Calculated properties

Formula  Case  Method  d(H–C) at the TS (bond formed) [Å]  R(As-H) in the transition-state geometry, bond broken [Å]  R(Al-C) in the transition-state geometry, bond broken [Å]  Lower limit of the transition-state imaginary frequency [cm-1]
otherwise clean AlSb(110) surface  reaction AsH2C(CH3)3(g) + CH3* → AsHC(CH3)3* + CH4(g) (exchange with a surface group; the molecule's H atom bonds to the surface group's C atom, and the rest of the molecule stays on the surface) at a surface Al atom, neighbouring Sb atom carrying H, lateral cell area 1.61 nm²  r²SCAN+rVV10  1.42  1.86  2.11  1120